a single Sn adatom at an A step (with a square microfacet) of Ir(111) by transition-state theory on RPBE with r2SCAN+rVV10's prefactor (remark: the same calculation in r2SCAN+rVV10 missed its lab check on barriers) -> single-path hop rate of a step-attached adatom along the step foot at 25 °C 4000 s⁻¹, single-path hop rate of a step-attached adatom along the step foot at 100 °C 250000 s⁻¹, single-path hop rate of a step-attached adatom along the step foot at 250 °C 2.8e+07 s⁻¹, single-path hop rate of a step-attached adatom along the step foot at 400 °C 3.9e+08 s⁻¹
a single Ag adatom at a B step (with a triangular microfacet) of Au(111) by transition-state theory on r2SCAN+rVV10 (remark: this method missed its lab check on barriers) -> single-path hop rate of a step-attached adatom along the step foot at 25 °C 3e+07 s⁻¹, single-path hop rate of a step-attached adatom along the step foot at 100 °C 2.7e+08 s⁻¹, single-path hop rate of a step-attached adatom along the step foot at 250 °C 3.2e+09 s⁻¹, single-path hop rate of a step-attached adatom along the step foot at 400 °C 1.3e+10 s⁻¹
Pt/Al(111) (single adatom, B step, triangular microfacet) by transition-state theory on RPBE with r2SCAN+rVV10's prefactor (remark: the same calculation in r2SCAN+rVV10 missed its lab check on barriers; the adatom is metastable, as it's lower once it enters or rearranges the surface; the prefactor is assumed, and may be tenfold off) -> single-path hop rate of a step-attached adatom along the step foot at 25 °C 4000 s⁻¹, single-path hop rate of a step-attached adatom along the step foot at 100 °C 230000 s⁻¹, single-path hop rate of a step-attached adatom along the step foot at 250 °C 2.3e+07 s⁻¹, single-path hop rate of a step-attached adatom along the step foot at 400 °C 2.9e+08 s⁻¹
a single Fe adatom at an A step (with a square microfacet) of Co(0001) by transition-state theory on r2SCAN+rVV10 with RPBE's prefactor (remark: this method missed its lab check on barriers) -> single-path hop rate of a step-attached adatom along the step foot at 25 °C 9.1e+09 s⁻¹, single-path hop rate of a step-attached adatom along the step foot at 100 °C 2.8e+10 s⁻¹, single-path hop rate of a step-attached adatom along the step foot at 250 °C 1e+11 s⁻¹
isolated titanium adatom at a B step on Ti(0001) by transition-state theory on RPBE with PBEsol's prefactor (remark: the same calculation in r2SCAN+rVV10 missed its lab check on barriers; functionals disagree on its spin) -> single-path hop rate of a step-attached adatom along the step foot at 25 °C 6e+09 s⁻¹, single-path hop rate of a step-attached adatom along the step foot at 100 °C 2e+10 s⁻¹, single-path hop rate of a step-attached adatom along the step foot at 250 °C 8.1e+10 s⁻¹
Pd/Rh(100), single adatom at a close-packed step by transition-state theory on r2SCAN+rVV10 with PBEsol's prefactor (remark: this method missed its lab check on barriers; the program warned about an electronic state; the slab's magnetism may be an artefact) -> single-path hop rate of a step-attached adatom along the step foot at 25 °C 4800 s⁻¹, single-path hop rate of a step-attached adatom along the step foot at 100 °C 300000 s⁻¹, single-path hop rate of a step-attached adatom along the step foot at 250 °C 3.3e+07 s⁻¹, single-path hop rate of a step-attached adatom along the step foot at 400 °C 4.5e+08 s⁻¹
Ni/Os(0001) (single adatom, B step, triangular microfacet) by transition-state theory on PBEsol with r2SCAN+rVV10's prefactor (remark: the same calculation in r2SCAN+rVV10 missed its lab check on barriers) -> single-path hop rate of a step-attached adatom along the step foot at 25 °C 230 s⁻¹, single-path hop rate of a step-attached adatom along the step foot at 100 °C 18000 s⁻¹, single-path hop rate of a step-attached adatom along the step foot at 250 °C 2.7e+06 s⁻¹, single-path hop rate of a step-attached adatom along the step foot at 400 °C 4.2e+07 s⁻¹
a single Cr adatom at a close-packed step of W(110) by transition-state theory on PBEsol with r2SCAN+rVV10's prefactor (remark: the same calculation in r2SCAN+rVV10 missed its lab check on barriers; functionals disagree on its spin) -> single-path hop rate of a step-attached adatom along the step foot at 25 °C 5000 s⁻¹, single-path hop rate of a step-attached adatom along the step foot at 100 °C 290000 s⁻¹, single-path hop rate of a step-attached adatom along the step foot at 250 °C 3e+07 s⁻¹, single-path hop rate of a step-attached adatom along the step foot at 400 °C 3.8e+08 s⁻¹
a single Ni adatom at an A step (with a square microfacet) of Ag(111) by transition-state theory on PBEsol with r2SCAN+rVV10's prefactor (remark: the same calculation in r2SCAN+rVV10 missed its lab check on barriers; functionals disagree on its spin) -> single-path hop rate of a step-attached adatom along the step foot at 25 °C 1600 s⁻¹, single-path hop rate of a step-attached adatom along the step foot at 100 °C 120000 s⁻¹, single-path hop rate of a step-attached adatom along the step foot at 250 °C 1.8e+07 s⁻¹, single-path hop rate of a step-attached adatom along the step foot at 400 °C 2.8e+08 s⁻¹
Ir/Zr(0001) (single adatom, B step, triangular microfacet) by transition-state theory on r2SCAN+rVV10 with PBEsol's prefactor (remark: this method missed its lab check on barriers; the slab's magnetism may be an artefact) -> single-path hop rate of a step-attached adatom along the step foot at 25 °C 4.9e+09 s⁻¹, single-path hop rate of a step-attached adatom along the step foot at 100 °C 1.6e+10 s⁻¹, single-path hop rate of a step-attached adatom along the step foot at 250 °C 6e+10 s⁻¹
In/Mo(110), single adatom at a close-packed step by transition-state theory on RPBE with r2SCAN+rVV10's prefactor (remark: the same calculation in r2SCAN+rVV10 missed its lab check on barriers) -> single-path hop rate of a step-attached adatom along the step foot at 25 °C 2.6e+08 s⁻¹, single-path hop rate of a step-attached adatom along the step foot at 100 °C 1.6e+09 s⁻¹, single-path hop rate of a step-attached adatom along the step foot at 250 °C 1.2e+10 s⁻¹, single-path hop rate of a step-attached adatom along the step foot at 400 °C 3.6e+10 s⁻¹
a single Sn adatom at a close-packed step of Nb(110) by transition-state theory on r2SCAN+rVV10 with PBEsol's prefactor (remark: this method missed its lab check on barriers; the slab's magnetism may be an artefact) -> single-path hop rate of a step-attached adatom along the step foot at 25 °C 130000 s⁻¹, single-path hop rate of a step-attached adatom along the step foot at 100 °C 3.6e+06 s⁻¹, single-path hop rate of a step-attached adatom along the step foot at 250 °C 1.6e+08 s⁻¹, single-path hop rate of a step-attached adatom along the step foot at 400 °C 1.3e+09 s⁻¹
single In adatom at an A step (with a square microfacet) of Pd(111) by transition-state theory on r2SCAN+rVV10 with PBEsol's prefactor (remark: this method missed its lab check on barriers; the slab's magnetism may be an artefact) -> single-path hop rate of a step-attached adatom along the step foot at 25 °C 1.4e+07 s⁻¹, single-path hop rate of a step-attached adatom along the step foot at 100 °C 1.6e+08 s⁻¹, single-path hop rate of a step-attached adatom along the step foot at 250 °C 2.7e+09 s⁻¹, single-path hop rate of a step-attached adatom along the step foot at 400 °C 1.3e+10 s⁻¹
single Ru adatom at the triangular-microfacet B-type step edge of Ru(0001), Sn-substituted at every third edge site by transition-state theory on r2SCAN+rVV10 with PBEsol's prefactor (remark: this method missed its lab check on barriers; the program warned about an electronic state; functionals disagree on its spin; the slab's magnetism may be an artefact; the added element's arrangement is assumed) -> single-path hop rate of a step-attached adatom along the step foot at 25 °C 6.5e-08 s⁻¹, single-path hop rate of a step-attached adatom along the step foot at 100 °C 0.00053 s⁻¹, single-path hop rate of a step-attached adatom along the step foot at 250 °C 15 s⁻¹, single-path hop rate of a step-attached adatom along the step foot at 400 °C 4600 s⁻¹
Bi/Ta(110), single adatom at a close-packed step by transition-state theory on r2SCAN+rVV10 with PBEsol's prefactor (remark: this method missed its lab check on barriers; the slab's magnetism may be an artefact) -> single-path hop rate of a step-attached adatom along the step foot at 25 °C 1600 s⁻¹, single-path hop rate of a step-attached adatom along the step foot at 100 °C 100000 s⁻¹, single-path hop rate of a step-attached adatom along the step foot at 250 °C 1.2e+07 s⁻¹, single-path hop rate of a step-attached adatom along the step foot at 400 °C 1.7e+08 s⁻¹
Mg/Zn(0001) (single adatom, B step, triangular microfacet) by transition-state theory on PBEsol with r2SCAN+rVV10's prefactor (remark: the same calculation in r2SCAN+rVV10 missed its lab check on barriers; only a scale, as the barrier is under 3 kT) -> single-path hop rate of a step-attached adatom along the step foot at 400 °C 1.8e+11 s⁻¹